Compound  Space group  Theory  Elastic constant C11 [GPa]  Elastic constant C12 [GPa]  Elastic constant C44 [GPa]
cubic SnRhCoZr  F-43m, no. 216  DFT-r2SCAN  230  138  93.6